First-principles data

According to DFT-r2SCAN, lanthanum silicide (La<sub>3</sub>Si<sub>2</sub>) (space group #127) has a tensile strain at the peak stress of 36 % and an ideal tensile strength along c of 11.4 GPa.

At the DFT-r2SCAN level, ThAl3 (space group P63/mmc) shows a tensile strain at the peak stress of 16 % and an ideal tensile strength along c of 13.6 GPa.

According to DFT-r2SCAN, La<sub>2</sub>Al<sub>17</sub> intermetallic (space group #166) has a tensile strain at the peak stress of 16 % and an ideal tensile strength along c of 9.24 GPa.

At the r2SCAN+U level, magnesium vanadium oxide (Mg<sub>2</sub>VO<sub>4</sub>) (space group #141) shows a tensile strain at the peak stress of 16 % and an ideal tensile strength along c of 18.2 GPa.

According to DFT-r2SCAN, Zr<sub>2</sub>AlN MAX phase has a tensile strain at the peak stress of 24 % and an ideal tensile strength along c of 27.05 GPa.

According to DFT-r2SCAN, V<sub>6</sub>FeNi intermetallic (space group #200) has a tensile strain at the peak stress of 20 % and an ideal tensile strength along a cube axis of 27.9 GPa.

According to DFT-r2SCAN, cubic TiC has a tensile strain at the peak stress of 20 % and an ideal tensile strength along a cube axis of 34.4 GPa.

According to DFT-r2SCAN, spinel MgV2O4 (space group Fd-3m) has a tensile strain at the peak stress of 26 % and an ideal tensile strength along a cube axis of 32.9 GPa.